Crystal  Space group  System  Theory  Remark  Result
stepped Ir(211) with one Ir atom at a depth of 4.6 Å replaced by Pd  -  -  r2SCAN+rVV10 on rescaled rev-vdW-DF2 geometries  the same calculation in rev-vdW-DF2 missed its lab check on pure metals  substitutional energy of Pd at the Ir site (μ_Pd and μ_Ir from the pure solids) 0.46 eV
monoclinic ZrO2  P21/c  C on O's site next to Nb on Zr's site, charge -2, spin 1/2, on the O site with 4 Zr at a mean 2.21 Å, about C1 symmetry, nucleus: Zr with 6 O at 2.08 to 2.30 Å and 1 C at 2.15 Å, 3.3 Å from the atom with the most spin  HSE  hardly checked against measurements for such a metal; the isotropic part lacks core polarization  b(⁹¹Zr) (axial hf coupling, A∥ = a + 2b) 0.42 MHz
gaseous SbCl3(thf)  -  name: trichloro(tetrahydrofuran)antimony  binary-encounter-Bethe (BEB) theory on Hartree-Fock orbitals with an ωB97M-V threshold  not checked against measurements  electron-impact total ionization cross section (TICS) at 10 eV 0.0233 Å²; electron-impact total ionization cross section (TICS) at 12 eV 0.386 Å²; electron-impact total ionization cross section (TICS) at 15 eV 2.69 Å²; electron-impact total ionization cross section (TICS) at 20 eV 8.06 Å²; electron-impact total ionization cross section (TICS) at 30 eV 15.9 Å²; electron-impact total ionization cross section (TICS) at 50 eV 22.5 Å²
MoN  Pnma  Br trapped at a vacancy of N, Br next to 6 Mo and 8 N, including the vacancy's formation, Br taken from HBr with release of H2, removed N referred to the pure element  r²SCAN  not checked against measurements; the defect's cell may have distorted, which slightly raises its energy  heat of solution without zero-point correction 6.55 eV; E_sol (with ZPE) 6.57 eV
hydroxylated bixbyite In2O3(111), with 3.4 bridging OH per nm²  -  C atom (in C2H3O2; bonded to 2 O and C) of reacted acetic acid (split into C2H3O2 (on In) and H (on O)), coverage 0.56 per nm²  r2SCAN on r2SCAN+rVV10 geometries  other products may be lower; less sure, as electrons probably drifted into a level that the hole pulls down  atoms-in-molecules (AIM) charge on C with the core vacancy present and its charge counted 0.46 e; extra electrons in the adsorbate's Bader volumes with the core hole relative to the ground state (overestimate of charge transfer) 0.31
amorphous In-Ga-Zn oxide (In:Ga:Zn = 1:2:1)  -  O atom (bonded to 1 In, 2 Ga and 1 Zn; to 1 In, 1 Ga and 1 Zn without the defect; 2.60 Å from the defect) at interstitial H (charge -1; as H on metal; nearest metals Ga at 1.6 Å, Ga at 1.8 Å, Ga at 2.8 Å, In at 3.0 Å and Ga at 3.2 Å)  r²SCAN  such values missed their lab check; a learned potential made the glass; usually not the lowest form at this charge  ¹⁷O C_Q 1.10 MHz; asymmetry parameter of the nuclear quadrupole interaction 0.37
zircon (ZrSiO4)  -  ruthenium hopping between interstitial positions, path: the lowest for long-range travel, charge +1  HSE  a change of spin could lower the barrier; a rival form or path lies close; not checked against measurements  migration volume (positive if pressure raises the barrier) 2.3 Å³
Mn at the coincidence-site interface joining Rh(111) to TiN(001)  -  one solute atom per 1.00 nm², matched at 16:11 surface cells, rotated by 4.3°, TiN strained by 2.4% and -0.8%  RPBE  the same calculation in r2SCAN missed its lab check; an idealized interface, with no sites tried inside the TiN  Δ(2γ_int) per solute atom in the Rice-Wang model, solute on the Rh fracture surface (negative = embrittling) 0.00 eV